| compound | space group | system | theory | remark | sum of Hf atomic spin populations [electrons] | sum of Li atomic spin populations [electrons] | sum of O atomic spin populations [electrons] |
|---|---|---|---|---|---|---|---|
| monoclinic HfO2 | P21/c | interstitial Li, charge 0, spin 1/2, about C1 symmetry | DFT-HSE06 | this charge is never the stable one | 0.63 | 0.01 | 0.36 |